First-principles data

1. amorphous In-Ga-Zn-O (In:Ga:Zn = 1:3:2), Ga atom (bonded to 4 O; 3.67 Å from the defect) at an O vacancy with one H 3.8 Å away (charge -1; as H on metal; the missing O was bonded to 3 Ga; the metals nearest to the vacant site are Ga at 1.4 Å, In at 2.1 Å, Zn at 2.4 Å, Ga at 3.3 Å and Ga at 3.4 Å): r²SCAN (remark: not checked against measurements; a learned potential made the glass; metals trap two of the electrons, and in HSE06 such forms are almost never as stable as charge +1; without the cell's charged background, about 0.2 eV higher per unit of positive charge; with the core hole its sign may differ) initial-state Ga 1s binding-energy shift (relative to its element's mean in the defect-free film) 0.18 eV, initial-state Ga 1s binding-energy shift (relative to the same atom without the defect) 0.12 eV
2. Al2O3/GaN(0001) stack, Al atom (bonded to 4 O at 1.73 to 1.82 Å; 4.1 Å from the defect's centre; 4.6 Å into the amorphous Al2O3 from the interface at the Ga face (0001) of GaN) at interstitial H (charge -1; 3.3 Å into the amorphous Al2O3 from the interface at the Ga face (0001) of GaN) in a stack: PBEsol ΔSCF on HSE06 geometries (remark: atoms' shifts narrowly missed their lab check; one small model of the interface; the glass has partly ordered; includes a wider rearrangement of the stack; the frozen core made Al's shifts 12% off in test molecules) core-level Al 2p binding-energy shift (relative to the mean line inside the amorphous Al2O3 without the defect) -0.16 eV, initial-state part of the Al 2p shift (relative to the mean line inside the amorphous Al2O3 without the defect) -0.23 eV, final-state (screening) part of the Al 2p shift (relative to the mean line inside the amorphous Al2O3 without the defect) 0.07 eV